DFT results

stillwellite-type lanthanum borogermanate in P3₁21 was studied in an optimally tuned hybrid (PBE-based, with a spin-orbit correction), where its calculated direct–fundamental bandgap difference (optimally tuned hybrid functional) equals 0.00 eV.
Within an optimally tuned hybrid (PBE-based, with a spin-orbit correction), Rb₃Y(BO₃)₂ in Pnnm is found to have a calculated direct–fundamental bandgap difference (optimally tuned hybrid functional) of 0.00 eV.
post-perovskite magnesium metagermanate was studied in an optimally tuned hybrid (PBE-based, with a spin-orbit correction), where its calculated direct–fundamental bandgap difference (optimally tuned hybrid functional) equals 0.02 eV.